Q: What does r2SCAN+rVV10 give for the band of the In-Cl stretch of Cl bonded to In (one mode per cell) at the reacting site after the step MoO2Cl2 → MoO2Cl* + Cl* on bare InAs(110) (1.6 nm² surface cell) (remark: the product may have lower forms)?
A: The average bond length for the stretching mode is 2.385 Å and the Cartesian IFC between the bonded atoms in the bond direction is 9.3 eV/Å².

Q: What does rev-vdW-DF2 give for the band of the N-H stretch of hydrogen-bonded NH bonded to two Si (one mode per cell) at the reacting site after the step N-HfCl(NH2)2* + NH3 → N-Hf(NH2)3* + HCl (earlier: HfCl4 binds at N-H and loses Cl as HCl, then NH3 replaces the grafted group's Cl with NH2, releasing HCl (twice)) on β-Si3N4(0001) with NH2 and NH coverages of 6.0 and 6.0 nm⁻² (1.5 nm² surface cell) (remark: the product may have lower forms)?
A: The average bond length for the stretching mode is 1.034 Å.

Task: estimate the HSE06-D3(BJ) result for the band of the Si-O stretch of OH bonded to Hf and Si (one mode per cell) at the reacting site before the step O-HfCl3* + H2O2 → O-HfCl2(OOH)* + HCl (earlier: HfCl4 binds at O-H and loses Cl as HCl) on α-cristobalite SiO2(101) with a single-silanol density of 4.9 nm⁻² (1.6 nm² surface cell).
Answer: average bond length for the stretching mode 1.672 Å

Q: What does GGA-PBEsol give for the band of the antisymmetric W-F stretch of F bonded to W (mixed with the W-O stretch of OH bonded to Ga and W; the lower in wavenumber of 2 such; one mode per cell) at the reacting site after the step O-WF5* + H2O → O-WF4(OH)* + HF (earlier: WF6 binds at O-H and loses F as HF) on amorphous InGaZnO4 with a surface OH density of 6.9 nm⁻² (1.2 nm² surface cell) (remark: one small patch, and a learned potential made the glass; the product may have lower forms)?
A: The average bond length for the stretching mode is 1.924 Å.

Q: What does r2SCAN+rVV10 give for the band of the symmetric Si-Cl stretch of Cl bonded to Si (mixed with the Si-Si stretch of Si bonded to three Cl and Si; motion of the slab's own bonds; one mode per cell) at the reacting site after the step SiCl2(g) + Cl* → SiCl3* (at a surface Si atom) on (2×1) phase of Cl-covered Si(001) (2.4 nm² surface cell) (remark: the product may have lower forms)?
A: The average bond length for the stretching mode is 2.035 Å and the Cartesian IFC between the bonded atoms in the bond direction is 15.3 eV/Å².

Q: What does r2SCAN+rVV10 give for the band of the C-H stretch of CH3 bonded to C (the lower in wavenumber of 2 such; one mode per cell) at the reacting site after the step ZnEt2 → ZnEt* + Et* on Ru(0001)-(2×2)-O (hcp hollow, 1/4 ML) (1.0 nm² surface cell) (remark: the product may have lower forms)?
A: The average bond length for the stretching mode is 1.128 Å and the Cartesian IFC between the bonded atoms in the bond direction is 21.2 eV/Å².

Task: estimate the r2SCAN+rVV10 result for the band of the O-H stretch of hydrogen-bonded OH bonded to two Hf (one mode per cell) at the reacting site before the step O-H* + O-Hf(OH)3* → (O)2Hf(OH)2* + H2O (earlier: HfCl4 binds at O-H and loses Cl as HCl, then H2O replaces the grafted group's Cl with OH, releasing HCl (three times)) on hydroxyl-terminated monoclinic HfO2(-111) with 2.3 terminal and 2.3 bridged OH per nm² (1.3 nm² surface cell).
Answer: average bond length for the stretching mode 1.000 Å, Cartesian IFC between the bonded atoms in the bond direction 32.8 eV/Å² and hydrogen-bonding distance r(H···O) 1.71 Å

Q: What does r2SCAN+rVV10 give for the band of the symmetric Mo-F stretch of F bonded to Mo (one mode per cell) at the reacting site before the step O-H* + (O)2MoF4* → (O)3MoF3* + HF (earlier: MoF6 binds at O-H and loses F as HF, then the grafted group loses F as HF to another O-H) on hydroxylated alpha-Al2O3 (0001) carrying 15.3 × 10¹⁴ bridging OH/cm² (1.4 nm² surface cell)?
A: The average bond length for the stretching mode is 1.890 Å and the Cartesian IFC between the bonded atoms in the bond direction is 17.8 eV/Å².